Simulation summary

* (103)-oriented AgCuIn2S4 surface (space group #121), half a layer of Ag termination above S: r2SCAN meta-GGA mean of the two principal surface stresses (tension positive) 0.3 N/m
* (001)-oriented Ho2Al3Si2 surface (space group #12), Si termination above Ho: r2SCAN meta-GGA mean of the two principal surface stresses (tension positive) 2.3 N/m